Calculations on intermetallic La2Ni2Rh (space group Immm) with r2SCAN yield an electrons per atom (filled shells, Rh 4d) of 8.3 and a band centre from the Fermi level (filled shells, Rh 4d) of -2.46 eV.

Calculations on intermetallic Sc3Ru2RhSn3 (space group P-62m) with r2SCAN yield an electrons per atom (filled shells, Sc 3d) of 1.8, a band centre from the Fermi level (filled shells, Sc 3d) of -1.96 eV, an electrons per atom (filled shells, Ru 4d) of 7.6, a band centre from the Fermi level (filled shells, Ru 4d) of -1.83 eV, an electrons per atom (filled shells, Rh 4d) of 8.5 and a band centre from the Fermi level (filled shells, Rh 4d) of -2.72 eV.

With r2SCAN, we obtain for intermetallic La3Pd2Ga3 (space group P-62m) an electrons per atom (filled shells, Ga 4s) of 1.2, a band centre from the Fermi level (filled shells, Ga 4s) of -5.83 eV, an electrons per atom (filled shells, Ga 4p) of 2.0 and a band centre from the Fermi level (filled shells, Ga 4p) of -1.85 eV.

Calculations on ZrNi3P2 (zirconium nickel phosphide) (space group C2/m) with r2SCAN yield an electrons per atom (filled shells, Zr 4d) of 3.2, a band centre from the Fermi level (filled shells, Zr 4d) of -3.28 eV, an electrons per atom (filled shells, Ni 3d) of 8.8, a band centre from the Fermi level (filled shells, Ni 3d) of -2.65 eV, an electrons per atom (filled shells, P 3p) of 3.8 and a band centre from the Fermi level (filled shells, P 3p) of -5.56 eV.

Calculations on intermetallic LiPd6Bi (space group P4/mmm) with r2SCAN yield an electrons per atom (filled shells, Pd 4d) of 9.4, a band centre from the Fermi level (filled shells, Pd 4d) of -2.46 eV, an electrons per atom (filled shells, Bi 6s) of 1.7, a band centre from the Fermi level (filled shells, Bi 6s) of -11.10 eV, an electrons per atom (filled shells, Bi 6p) of 2.9 and a band centre from the Fermi level (filled shells, Bi 6p) of -4.72 eV.

With r2SCAN, we obtain for Pd5InTe (palladium indium telluride) (space group P4/mmm) an electrons per atom (filled shells, Te 5s) of 1.7, a band centre from the Fermi level (filled shells, Te 5s) of -13.11 eV, an electrons per atom (filled shells, Te 5p) of 4.1 and a band centre from the Fermi level (filled shells, Te 5p) of -5.05 eV.

With r2SCAN, we obtain for intermetallic Fe3Co4Ga (space group P4/mmm) an electrons per atom (filled shells, Ga 4p) of 2.9 and a band centre from the Fermi level (filled shells, Ga 4p) of -4.14 eV.

With r²SCAN+rVV10, we obtain for C11H16Cl2N2OPdS (space group P-1) an electrons per atom (filled shells, C 2p) of 2.8, a band centre from the valence band top (filled shells, C 2p) of -5.20 eV, an electrons per atom (filled shells, O 2p) of 4.5, a band centre from the valence band top (filled shells, O 2p) of -3.75 eV, an electrons per atom (filled shells, S 3p) of 3.8 and a band centre from the valence band top (filled shells, S 3p) of -3.87 eV.

Calculations on C11H11BrO2S (space group Cc) with r²SCAN+rVV10 yield an electrons per atom (filled shells, C 2p) of 2.8, a band centre from the valence band top (filled shells, C 2p) of -4.90 eV, an electrons per atom (filled shells, H 1s) of 0.6, a band centre from the valence band top (filled shells, H 1s) of -5.26 eV, an electrons per atom (filled shells, O 2p) of 4.5 and a band centre from the valence band top (filled shells, O 2p) of -4.00 eV.

Calculations on Cr2IrN (chromium iridium nitride) (space group R3m) with r2SCAN yield an electrons per atom (filled shells, Cr 3d) of 4.8, a band centre from the Fermi level (filled shells, Cr 3d) of -2.74 eV, an electrons per atom (filled shells, Ir 5d) of 7.9, a band centre from the Fermi level (filled shells, Ir 5d) of -3.59 eV, an electrons per atom (filled shells, N 2p) of 4.2 and a band centre from the Fermi level (filled shells, N 2p) of -5.76 eV.

With r2SCAN, we obtain for ZrMo (space group P4/nmm) an electrons per atom (filled shells, Zr 4d) of 3.1, a band centre from the Fermi level (filled shells, Zr 4d) of -1.59 eV, an electrons per atom (filled shells, Mo 4d) of 5.2 and a band centre from the Fermi level (filled shells, Mo 4d) of -2.22 eV.

Calculations on intermetallic BaZn6Al2 (space group P4/mmm) with r2SCAN yield an electrons per atom (filled shells, Ba 5p) of 6.0, a band centre from the Fermi level (filled shells, Ba 5p) of -13.33 eV, an electrons per atom (filled shells, Zn 3d) of 10, a band centre from the Fermi level (filled shells, Zn 3d) of -7.72 eV, an electrons per atom (filled shells, Al 3p) of 3.2 and a band centre from the Fermi level (filled shells, Al 3p) of -2.77 eV.

With r²SCAN+rVV10, we obtain for Tl3Bi2PuS6 (thallium bismuth plutonium sulfide) (space group C2/m) an electrons per atom (filled shells, Tl 6s) of 1.9, a band centre from the valence band top (filled shells, Tl 6s) of -4.87 eV, an electrons per atom (filled shells, Tl 6p) of 0.9, an electrons per atom (filled shells, Bi 6s) of 2.0, a band centre from the valence band top (filled shells, Bi 6s) of -10.47 eV and an electrons per atom (filled shells, Bi 6p) of 2.1.

Calculations on NdS2 (neodymium sulfide) (space group P21/c) with r2SCAN yield an electrons per atom (filled shells, Nd 5d) of 1.8, an electrons per atom (filled shells, S 3p) of 4.5 and a band centre from the valence band top (filled shells, S 3p) of -2.85 eV.

Calculations on Cu4InGa (space group C2/m) with r2SCAN yield an electrons per atom (filled shells, Cu 3d) of 9.7, a band centre from the Fermi level (filled shells, Cu 3d) of -3.25 eV, an electrons per atom (filled shells, In 5s) of 1.2, a band centre from the Fermi level (filled shells, In 5s) of -6.09 eV, an electrons per atom (filled shells, In 5p) of 2.5 and a band centre from the Fermi level (filled shells, In 5p) of -3.68 eV.

Calculations on intermetallic YMgAg (space group Pnma) with r2SCAN yield an electrons per atom (filled shells, Y 4d) of 2.3, a band centre from the Fermi level (filled shells, Y 4d) of -1.62 eV, an electrons per atom (filled shells, Ag 4d) of 9.8 and a band centre from the Fermi level (filled shells, Ag 4d) of -5.42 eV.